Simulation summary

[r²SCAN-L] Ta2MoSe2Te4 (P3m1, trigonal): density of states within about 0.2 eV of the Fermi level = 0.691 states/eV per atom
[DFT-HSE06] Pd2Au3In3 (P-62m): density of states within about 0.2 eV of the Fermi level = 0.170 states/eV per atom
[DFT (LDA)] Nb2RuPd3Si4 (P-4m2, tetragonal), at 15 GPa: density of states within about 0.2 eV of the Fermi level = 0.504 states/eV per atom
[DFT-r2SCAN] CuMo8 (I4/mmm, tetragonal): density of states within about 0.2 eV of the Fermi level = 0.740 states/eV per atom
[WC+SOC] CaRuCuSi2 (I-4m2, tetragonal), -0.5% biaxial strain in the (001) plane: density of states within about 0.2 eV of the Fermi level = 0.548 states/eV per atom
[DFT-HSE06] In3B2SbAs4 (Imm2), -3.6% uniaxial strain along [100]: density of states within about 0.2 eV of the Fermi level = 0.079 states/eV per atom
[DFT-PBEsol] V5Te4 (I4/m, tetragonal): density of states within about 0.2 eV of the Fermi level = 0.679 states/eV per atom, spin polarisation near the Fermi level = -5.62 %, largest spin moment on one atom = 0.107 μB
[WC] MoCo4Al5 (P4/mmm, tetragonal), +2.4% biaxial strain in the (001) plane: density of states within about 0.2 eV of the Fermi level = 0.714 states/eV per atom
[WC] Heusler MnCo2Si (Fm-3m), +0.8% biaxial strain in the (001) plane: density of states within about 0.2 eV of the Fermi level = 0.308 states/eV per atom, mean Fermi velocity = 5.044 10⁵ m/s, spin polarisation near the Fermi level = 98.71 %, largest spin moment on one atom = 2.866 μB; vs expt.: unstrained MnCo2Si (L21, Fm-3m): ordered moment 3.6 μB (for Mn)
[DFT-r2SCAN] IrCo (Pm-3m, cubic) (remark: not the ground state): density of states within about 0.2 eV of the Fermi level = 0.633 states/eV per atom, mean Fermi velocity = 5.571 10⁵ m/s, spin polarisation near the Fermi level = -59.28 %, shear modulus (Hill average) = 97.02 GPa, Young's modulus (Hill average) = 258.4 GPa, elastic constant C11 = 310.0 GPa
[TPSS] W2MoGa2 (P4/mbm): density of states within about 0.2 eV of the Fermi level = 0.677 states/eV per atom
[DFT (LDA)] La2NiSnO6 (P4/mmm, tetragonal), at 6 GPa: density of states within about 0.2 eV of the Fermi level = 0.150 states/eV per atom, spin polarisation near the Fermi level = 2.49 %, largest spin moment on one atom = 0.450 μB
[HSE12s] Mn2B3 (Cmcm, orthorhombic), spins ferromagnetic: density of states within about 0.2 eV of the Fermi level = 0.209 states/eV per atom, spin polarisation near the Fermi level = -9.07 %, largest spin moment on one atom = 3.448 μB
[revTPSS] AuAgCu2In2 (P3m1): density of states within about 0.2 eV of the Fermi level = 0.233 states/eV per atom
[vdW-DF] Ca3Cu4In2 (C2/m, monoclinic): density of states within about 0.2 eV of the Fermi level = 0.593 states/eV per atom
[DFT-HSE06] Ca2PdAu3In2 (P3m1, trigonal), at 1 GPa: density of states within about 0.2 eV of the Fermi level = 0.378 states/eV per atom